DFT results

Calculations on a (100) slab of monoclinic FePdNi₄ (C2/m) (15.1 Å film) with HSEsol yield a work function of 4.2 eV.

With HISS, we obtain for the (10-10) surface of La6ZnBi2 (P-62m) (7.5 Å film) a work function of 2.6 eV.

Calculations on a (010) film of VRh₅ (about 11 Å thick, with Ru for the outermost Rh) with optB88-vdW yield a work function of 5.0 eV.

With DFT (r2SCAN), we obtain for a (110) slab of orthorhombic Fe₄PtNi (Pmmm) (6.2 Å film) (remark: doubtful) a work function of 4.7 eV.

Calculations on a (100) film of Co₂Pd₂Ni₅ (about 10 Å thick (on the ordered crystal's own axes), with Mn for the outermost Co) with hybrid DFT (HSE06) yield a work function of 3.7 eV.

Calculations on a (112̄0) slab of hexagonal Mg₃Pd (P6₃/mmc) (11.5 Å film) with SCAN+rVV10 yield a work function of 4.0 eV.

With N12, we obtain for a (010) film of RbCo₃O₆ (about 13 Å thick (on the ordered crystal's own axes)) a work function of 5.6 eV.

With DFT (r2SCAN), we obtain for a (110) slab of orthorhombic Sr₃Mg₂Au₃Sn (Amm2) (8.2 Å film) a work function of 2.9 eV.